Computed values

Compound  Case  Functional  Remark  Segregation energy relative to the most stable site in bulk CoSi₂ (negative if bound) [eV]
C_i at the asymmetric Σ17 61.9° (1 5̄ 5)/(7̄ 1̄ 1) GB in fluorite CoSi₂  site ranked 2 of 107 from the most stable by a learned potential, 0.99 solute atoms per nm²  GGA-PBEsol  not checked against measurements; may depend on the cell's size  -0.53